Calculated properties

| Crystal | Space group | Case | Method | Remark | Result |
|---|---|---|---|---|---|
| ordered InGa0.5Al0.5O3 | #187 | at a pressure of 5 GPa | r2SCAN | - | volume 11 Å^3/atom |
| GdGa3O6 | R3 | - | PBEsol | - | largest local spin magnetic moment μ_spin 6.832 μ_B |
| NaLi2YP2 | #164 | lattice fixed to that of NaLi2AcP2 | PBEsol | - | minimum optical phonon frequency ω_min at the Γ point (imaginary modes negative) 86.88 cm^-1 |
| InScAu2Si2 | #187 | - | r2SCAN | - | volume 18 Å^3/atom |
| ScTa2 | #227 | - | PBEsol | - | E_f 0.2 eV atom⁻¹ |
| ordered MoS0.5Se0.5Te | #160 | ε_biax = -2.4% in the (0001) plane | r2SCAN+rVV10 | - | minimum optical phonon frequency ω_min at the Γ point (imaginary modes negative) 25.30 cm^-1 |
| ordered Sc0.5Ga0.5N | #12 | - | PBEsol | - | volume 10 Å^3/atom |
| Pb3MgSe4 | #166 | - | PBEsol | without LO-TO splitting | top zone-centre optical mode 227 cm^-1 |
| ZrNbZn | #107 | - | HSE06 | - | computed energy gap 0.0 eV |
| RbCl3 | #166 | - | r2SCAN | - | volume 44 Å^3/atom |
| half-Heusler TiIrAs | F-43m | at 8 GPa | PBEsol | - | volume 16 Å^3/atom |
| Ga2Al2N3P | #156 | at a pressure of 5 GPa | HSE06 | - | volume 12 Å^3/atom |